[HSE06 on r2SCAN geometries] low-density amorphous structure of InGaZnO4 at 5.53 grams per cubic centimetre, Ga atom (bonded to 4 O; 2.92 Å from the defect) at an O vacancy holding one H (charge +1; as H on metal; the missing O was bonded to 2 In and 1 Ga; nearest metals In at 2.0 Å, In at 2.2 Å, Ga at 2.9 Å, Ga at 3.1 Å and Zn at 3.2 Å) (remark: such values missed their lab check; a learned potential made the glass; the sign means little, as η is near 1): ⁷¹Ga C_Q = -13.6 MHz
[r²SCAN] amorphous In-Zn oxide (In:Zn = 1:1), In atom (with a share of the trapped electrons; neighbours O at 2.09, 2.12 and 2.34 Å; nearest metal Zn at 2.95 Å; 3.65 Å from the defect) at interstitial H (charge -1; as a hydroxyl; nearest metals Zn at 2.7 Å, In at 2.7 Å, In at 2.8 Å, Zn at 2.8 Å and In at 3.0 Å) (remark: a learned potential made the glass; it may ionize in a larger cell; metals trap two of the electrons, and in HSE06 such forms are almost never as stable as charge +1; includes a lasting rearrangement of the glass): defect-induced increase in the s-electron population of the atom's sphere = 0.21
[optB88-vdW//rev-vdW-DF2] SiH3Br(a) → SiH3(a) + Br(a) on the Si-terminated (10-12) face of TaSi2 (remark: not checked against measurements): ΔEr (each adsorbed species calculated separately) = -1.14 eV
[r2SCAN on r2SCAN+rVV10 geometries] amorphous organosilicate dielectric (SiCOH) averaging 0.33 methyl groups per silicon atom (simulated as Si30C10O55H30), one NH3 molecule (remark: not checked against measurements; the glass is a bond-switching model): E_sol (most stable site, vs. free gas, < 0 if bound, median of 5 cells) = -0.26 eV
[PBEsol ΔSCF on r2SCAN+rVV10 geometries] dehydrated amorphous SiO2 surface exposing strained silicon atoms and bearing 1.4 free OH groups per square nanometer, Al atom (bonded to O and 2 C, and to O of the surface) of intact adsorbed AlMe2(OiPr), adsorption density 0.69 nm⁻² (remark: not checked against measurements; one small patch, and a learned potential made the glass; the surface is metastable, as it has a lower form; at best metastable, as a reacted form is lower): Al 2p3/2 core-level shift relative to Al bonded to O and 2 C in gas-phase AlMe2(OiPr) = 0.31 eV
[a collision-limit estimate on PBE0-D3(BJ)] the gas-phase reaction SnCl2 → SnCl + Cl (remark: not checked against measurements; spin-orbit coupling is treated only roughly): log10 of the upper limit to the high-pressure-limit rate constant (s⁻¹) at 200 °C = -26.1, log10 of the upper limit to the high-pressure-limit rate constant (s⁻¹) at 300 °C = -18.8, log10 of the upper limit to the high-pressure-limit rate constant (s⁻¹) at 400 °C = -13.7
[HISS] nitrogen substituting for oxygen in amorphous indium gallium zinc oxide (In:Ga:Zn = 2:1:2), on O site, pre-defect bond distances 2.01 Å to Zn and 2.08/2.19/2.24 Å to In (remark: a learned potential made the glass; not checked against measurements, and a related check on crystals missed; a single hole may be bound too weakly; one site in one model): (1+/0) level's depth below the conduction band minimum = 0.58 eV, (0/1-) level's depth below the conduction band minimum = 1.36 eV, (1+/0) level relative to the valence band maximum = 2.75 eV, (0/1-) level relative to the valence band maximum = 1.96 eV
[optB88-vdW//r2SCAN+rVV10] TiN(111), with a full layer of O in the places of the next N, and H on one O in three, reaction O-H* + Hf(NMe2)4 → O-Hf(NMe2)3* + HNMe2 (Hf(NMe2)4 = tetrakis(dimethylamido)hafnium) at a full inhibitor layer of trimethoxy(propyl)silane (bound by Si(nPr)(OMe)3 + H* → SiC5H13O2* + CH4O; 1.8 per nm²), 1.62 nm² cell (remark: not checked against measurements; an unconfirmed saddle): TS energy relative to separated reactants = 1.34 eV, activation barrier from the adsorbed state = 2.56 eV
[PBEsol ΔSCF on r2SCAN+rVV10 geometries] gaseous methanol (MeOH), C atom (bonded to 3 H and O), isolated gas-phase molecule: EB(C 1s) (E_vac = 0, calibrated to one experimental line) = 292.48 eV, ΔBE(C 1s) vs. gas-phase CH4 (reference C bonded to 4 H) = 1.64 eV
[PBEsol ΔSCF on r2SCAN+rVV10 geometries] bare Cu(111) slab, surface Cu atom (bonded to 9 Cu, and to O of the adsorbate; 0.1 Å above the adsorbate-free surface's top heavy atom; one of 7 alike) beside the adsorbed product of the step RuO4 → RuO3* + O*, adsorption density 1.14 nm⁻² (remark: its lab check passed, but had no case like this; the product may have lower forms): Cu 2p3/2 BE (vs. EF, one-point calibration to experiment) = 932.50 eV, ΔBE(Cu 2p3/2) vs. the substrate peak = -0.31 eV
[harmonic transition-state theory on optB88-vdW//rev-vdW-DF2] CH3N* → CH3* + N* on Mo(111) (remark: the same calculation in rev-vdW-DF2 missed its lab check on barriers): log₁₀ of the forward rate constant kf (s⁻¹) at 200 °C = 2.5, log₁₀ of the forward rate constant kf (s⁻¹) at 300 °C = 4.3, log₁₀ of the forward rate constant kf (s⁻¹) at 400 °C = 5.6, log10 kb (s⁻¹ per site, unit coverages) at 300 °C = -1.9
[binary-encounter-Bethe (BEB) theory on Hartree-Fock orbitals with an ωB97M-V threshold] gaseous AuMe2, name: dimethylgold (remark: not checked against measurements; Hartree-Fock's electronic state may differ from DFT's): Maxwellian EII rate coefficient at kT_e = 2 eV = 3.9e-16 m³/s, Maxwellian EII rate coefficient at kT_e = 3 eV = 2.8e-15 m³/s, Maxwellian EII rate coefficient at kT_e = 5 eV = 1.7e-14 m³/s, Maxwellian EII rate coefficient at kT_e = 10 eV = 8.5e-14 m³/s
[HSE] interstitial H near the interface of SiO2 on the polar faces of GaN, SiO2 side of interface 2 between N-polar GaN(000-1) and amorphous SiO2, depth 0.1 Å, coordinated by 1 N in the +1 charge state and 1 Si in the -1 state (remark: one site in one model; one charge is only metastable; this method missed its lab check): E(+1/-1) − EV, with EV of GaN = 3.39 eV, thermodynamic transition level (+1/-1), energy below the conduction band edge of GaN = -0.18 eV, +1/-1 CTL referenced to the VBM of amorphous SiO2 = 4.45 eV, (+1/-1) charge transition level below the CBM of amorphous SiO2 = 3.02 eV
[PBE0-D3(BJ)//ωB97X-D3(BJ)] gas-phase reaction Al(CH3)3 + cyclo[NHSiH2NHSiH2] → Al(NHSiH2NHSiH2CH3)(CH3)2, second reactant: a molecular model of a silazane ring of two Si; surface modeled: silicon nitride (remark: not checked against measurements; a structure keeps a stray imaginary mode): activation enthalpy ΔH‡ at 298 K for the singlet pathway from isolated reactants = -41.5 kJ mol⁻¹
[optB88-vdW//rev-vdW-DF2] Al(C2H5)Cp adsorbed on Al/Ir-terminated IrAl(110) (remark: the same calculation in rev-vdW-DF2 missed its lab check): E_f [reference phases: Al(s), CH4(g), H2(g)] = 4.07 eV
[r2SCAN+rVV10] carbon adatom on tungsten (100) (remark: the slab's magnetism may be an artefact): nearest-neighbor W distance at the lowest-energy site = 2.17 angstrom, perpendicular height over the clean surface's highest atom, in the most favorable site = 0.59 angstrom, Bader charge at the most stable site = -1.54 e, magnitude of the Hirshfeld atomic spin population N↑ − N↓ of the adatom at the minimum-energy site = 0.00 Bohr magnetons
[ωB97M-V//ωB97X-D3(BJ)] gaseous HfMeF2⁻, anion of: difluoro(methyl)hafnium: ground-state multiplicity = 1
[ωB97M-V/SMD//B3LYP-D4] the first transition state in the aqueous cleavage of the In-O bond of In(OH)F(H2O)-OIn(OH)2(H2O) (a cluster model of In2O3) by HCl, 3 further explicit waters, etchant at 1 mol/L, its parts already together, a path on which the metal first binds the new group; at this point: In-Cl forms: Wiberg bond order (WBO) of the indium–oxygen bond to the leaving group = 0.42, intrinsic atomic orbital (IAO) charge on the In center = 1.64 e, intrinsic atomic orbital (IAO) charge of the departing oxygen = -0.90 e, In-Cl WBO (bond being formed) = 0.15
[optB88-vdW//rev-vdW-DF2] RuO(OH)* + H* -> RuO* + H2O* on Ru (10-11) (remark: this method puts whole depositions too far uphill): ΔEr (each adsorbed species calculated separately) = 0.94 eV
[r2SCAN+rVV10 with HSE06 band edges] AlSb in F-43m, B on Sb's site, in the growth that favours it most, with chemical potentials relative to the elements of -0.1 eV for B and -0.48 eV for Sb (remark: not checked against measurements): formation energy in the -2 charge state with the Fermi level at the valence band maximum = 3.48 eV, formation energy for EF in the middle of the band gap = 1.72 eV
[PBEsol with a finer k-mesh on r2SCAN+rVV10 geometries] Pd/o-ZrO2/Pd stack in short circuit ((001)-oriented Pca2_1 film, (111)-oriented metal), tFE = 8 cation layers, Pd (fcc) strained to the FE, abrupt interfaces, single domain, P referenced to Fm-3m fluorite (remark: the same calculation in r2SCAN+rVV10 missed its lab check; the electrode is strained by up to 5.9%; includes any change in the interface's bonding): change in electron Schottky barrier height on polarization reversal (P away from minus toward the electrode) = -0.30 eV
[ωB97M-V//ωB97X-D3(BJ)] gas-phase dissociative ionization e⁻ + GaMe(NHMe) → Ga(NHMe) + CH3⁺ + 2 e⁻ (remark: not checked against measurements): Eth (thermochemical, 0 K) = 10.83 eV
[rev-vdW-DF2//r2SCAN+rVV10] AlCl3 on clean InAs(110), molecular adsorbate, areal density 0.64 nm⁻² (remark: the same calculation in r2SCAN+rVV10 missed its lab check; counts from the monomer, though the vapour can be largely dimers): Ead (negative values indicate attraction to the surface) = -1.86 eV
[r2SCAN+rVV10] clean Si(001)-(2×1) surface, band of the twist of SiH2 bonded to C and Si (one mode per cell) at the reacting site after the step Si2H6(g) → Si2H5* + H* (at the two atoms of one dimer (bare Si and bare C)), in-plane cell area of 2.4 nm² (remark: not checked against measurements; this method's intensities are noisy on Si and Ge, and weak ones by twofold or more; the product may have lower forms): surface-normal component of the infrared intensity per cell = 0.5 km/mol